Formula, Symmetry, Functional, Result
Nb4NiSi, P4/mcc, DFT-r2SCAN, r.m.s. velocity on the Fermi surface 2.20 10⁵ m/s
ZrCrSi, Pnma, DFT-r2SCAN, r.m.s. velocity on the Fermi surface 2.80 10⁵ m/s
orthorhombic V2C, -, DFT-r2SCAN, r.m.s. velocity on the Fermi surface 2.37 10⁵ m/s
CuZr2Te4, Fd-3m, DFT-r2SCAN, r.m.s. velocity on the Fermi surface 3.85 10⁵ m/s
ZrMo2C, I4/mmm, DFT-r2SCAN, r.m.s. velocity on the Fermi surface 6.33 10⁵ m/s
Sr3Ca2Ge3, I4cm, DFT-r2SCAN, r.m.s. velocity on the Fermi surface 2.47 10⁵ m/s
Mn2Pd4InSn, R-3m, DFT-r2SCAN, r.m.s. velocity on the Fermi surface 8.18 10⁵ m/s; difference in squared plasma frequency (majority spin minus minority spin) 13.3 eV²
alpha″-Fe8N, -, DFT-r2SCAN, r.m.s. velocity on the Fermi surface 3.18 10⁵ m/s; difference in squared plasma frequency (majority spin minus minority spin) -1.7 eV²
Sc2Zr3Si3, P6_3/mcm, DFT-r2SCAN, r.m.s. velocity on the Fermi surface 2.75 10⁵ m/s
Au2CuAl, Fm-3m, DFT-r2SCAN, r.m.s. velocity on the Fermi surface 13.83 10⁵ m/s
YRuB2, Pnma, DFT-r2SCAN, r.m.s. velocity on the Fermi surface 1.77 10⁵ m/s
LiCu2Al, Fm-3m, DFT-r2SCAN, r.m.s. velocity on the Fermi surface 11.76 10⁵ m/s
ThCo3Ni2, P6/mmm, DFT-r2SCAN, r.m.s. velocity on the Fermi surface 2.61 10⁵ m/s; difference in squared plasma frequency (majority spin minus minority spin) 0.0 eV²
InTi4N3, P6_3/mmc, DFT-r2SCAN, r.m.s. velocity on the Fermi surface 2.51 10⁵ m/s
orthorhombic MnP, -, DFT-r2SCAN, r.m.s. velocity on the Fermi surface 2.60 10⁵ m/s
Hf2TiSb, I-4, DFT-r2SCAN, r.m.s. velocity on the Fermi surface 1.49 10⁵ m/s
Ba3InN, C2/m, DFT-r2SCAN, r.m.s. velocity on the Fermi surface 2.56 10⁵ m/s
ZrNi2Si2, I4/mmm, DFT-r2SCAN, r.m.s. velocity on the Fermi surface 5.42 10⁵ m/s
TaSeS, P3m1, DFT-r2SCAN, "r.m.s. velocity on the Fermi surface 5.62 10⁵ m/s; r2SCAN mean in-plane plasma frequency ωp,∥ 5.43 eV"
K2Rh3S6, P-31m, DFT-r2SCAN, r.m.s. velocity on the Fermi surface 1.59 10⁵ m/s; ratio of the second-smallest to the smallest plasma frequency 1.4
rock-salt LaO, Fm-3m, DFT-r2SCAN, r.m.s. velocity on the Fermi surface 7.60 10⁵ m/s
NaGe6As6, C2/m, DFT-r2SCAN, r.m.s. velocity on the Fermi surface 4.36 10⁵ m/s; ratio of the second-smallest to the smallest plasma frequency 1.3
RbZrS2, P6_3/mmc, DFT-r2SCAN, r.m.s. velocity on the Fermi surface 5.17 10⁵ m/s; ratio of the second-smallest to the smallest plasma frequency 3.9
CuW3O9, P4/mmm, DFT-r2SCAN, r.m.s. velocity on the Fermi surface 5.94 10⁵ m/s